Simulation summary

cubic SrTiO₃ (Pm-3m) with a 12.5% Hf fraction on the Ti sublattice (2.1×10²¹ cm⁻³), non-SOC calculation, ordered array of neutral impurities, host at its undoped r2SCAN lattice constants
functional: TASK on r2SCAN geometries
remark: not checked against measurements; forms that distort the whole host were lower
calculated energy gap between the highest occupied and lowest unoccupied bands of the doped cell on the k-point mesh: 2.808 eV

reaction Hf(cyclo[CCHCHCHCH])(NH)Cl* → Hf(NH)Cl* + cyclo[CCHCHCHCH]* on Hf/N-terminated HfN(100)
functional: harmonic transition-state theory on rev-vdW-DF2
remark: this method missed its lab check on barriers; the saddle has no imaginary mode on a rigid slab; a much lower path may exist; DFT didn't follow the whole path
200 °C forward rate constant, log10(k/s⁻¹): -11.7
300 °C forward rate constant, log10(k/s⁻¹): -7.3
400 °C forward rate constant, log10(k/s⁻¹): -4.2
300 °C reverse rate constant per site at unit coverages, log10(k/s⁻¹): 1.9

oxygen vacancy (V_O) in amorphous indium magnesium oxide with In:Mg = 5:1, 8-site average, 4 In around the O site, Fermi level at the CBM, chemical potential from ½O₂
functional: hybrid DFT (HSE06)
remark: a learned potential made the glass; not checked against measurements
formation energy in charge state +2: 1.90 eV

monoclinic HfO₂ in P2₁/c, monoclinic, complex of a Ti substitutional on Hf and a Zr substitutional on Hf, defect charge of 0
functional: DFT (r2SCAN)
remark: such values missed their lab check
initial-state ΔBE(O 1s) vs. defect-free crystal (single atom at r = 4.1 Å from defect center): 0.01 eV

vapor-phase HBr addition to RuOF₄ producing Ru(OH)BrF₄
functional: PBE0-D3(BJ)//ωB97X-D3(BJ)
remark: not checked against measurements; spin-contaminated; part of the path wasn't followed, so the barrier may be higher; a far lower saddle may exist
Δ‡H at 298 K (triplet PES, referenced to separated reactants): 90.3 kJ mol⁻¹

non-crystalline In–Ga–Zn oxide with [In]:[Ga]:[Zn] = 1:4:1, Ga atom (bonded to 4 O; 1.83 Å from the defect) at an O vacancy with one H 2.5 Å away (charge +1; as H on metal; the missing O was bonded to 3 Ga; the metals nearest to the vacant site are Ga at 1.8 Å, Ga at 2.2 Å, Ga at 2.3 Å, Zn at 2.8 Å and Ga at 3.1 Å)
functional: HSE06 on r2SCAN geometries
remark: such values missed their lab check; a learned potential made the glass
⁷¹Ga quadrupole coupling constant (C_Q): 17.8 MHz

the gas-phase ligand exchange Ru(MeCp)2 + Al(CH3)3 → Ru(MeCp)(CH3) + Al(MeCp)(CH3)2
functional: transition-state theory with Eckart tunneling on r2SCAN-D4//ωB97X-D3(BJ)
remark: not checked against measurements; in ωB97M-V at 300 °C it's limited by the products' separation, so only an upper bound; one step's saddle wasn't found in DFT
base-10 logarithm of the limiting high-pressure rate constant k∞ in cm³ molecule⁻¹ s⁻¹ at 100 °C: -48.0
base-10 logarithm of the limiting high-pressure rate constant k∞ in cm³ molecule⁻¹ s⁻¹ at 200 °C: -39.3
base-10 logarithm of the limiting high-pressure rate constant k∞ in cm³ molecule⁻¹ s⁻¹ at 300 °C: -33.6
base-10 logarithm of the limiting high-pressure rate constant k∞ in cm³ molecule⁻¹ s⁻¹ at 400 °C: -29.6

Mo₃Si in Pm3̄n, cubic, Nb diffusion via vacancies, substitutional on the Mo site, paired with V_Mo
functional: DFT (r2SCAN)
remark: not checked against measurements
solute–vacancy binding energy (positive = attractive): 0.11 eV

non-crystalline In–Ga–Zn oxide with [In]:[Ga]:[Zn] = 2:1:2, O atom (bonded to 3 In at 2.07 to 2.12 Å), non-defective cell, melt-quench realization 6
functional: r2SCAN with semicore states
remark: such values missed their lab check; a learned potential made the glass
¹⁷O quadrupole coupling constant (C_Q): 4.98 MHz

dissociation of adsorbed CH₃CH(CH₃)OH into adsorbed CH₃C(CH₃)OH and H on Cl-precovered Ir(111) (7.8 Cl atoms per nm²), slab area 1.03 × 10⁻¹⁴ cm² per cell
functional: rev-vdW-DF2
remark: this method missed its lab check on clean surfaces' barriers; the layer rearranges into a higher form than its reference, and a lower one may exist; the barrier may be too high, as the path starts above the reactants' lowest state; the search may have missed a lower arrangement of the layer; the barrier may be too low, as DFT didn't follow the whole path
reaction barrier measured from the adsorbed reactant: 0.69 eV

Ge(111), with one H on each top Ge atom, etch step (*Ge)SiF3 → *GeF + SiF2(g) (SiF2 leaving), 1.25 nm² cell
functional: transition-state theory on HSE06-D3(BJ)//r2SCAN+rVV10 with a ωB97M-V cluster correction
remark: r2SCAN+rVV10 missed its lab check on barriers; the products lie above the transition state; the saddle may be that of another motion
log₁₀[k(25 °C)/s⁻¹] for the barrier-crossing step: -28.6
log₁₀[k(250 °C)/s⁻¹] for the barrier-crossing step: -10.1
log₁₀[k(600 °C)/s⁻¹] for the barrier-crossing step: -0.3

wurtzite AlN in P6₃mc, hexagonal, complex of a B substitutional on Al and a N interstitial, net charge +1, S = 1 spin state, roughly Cs-symmetric
functional: PBEsol on HSE06 geometries
remark: the ground state is unsure
net spin magnetization summed over all Al sites: 0.15 electrons
net spin magnetization summed over all B sites: 0.06 electrons
net spin magnetization summed over all N sites: 1.79 electrons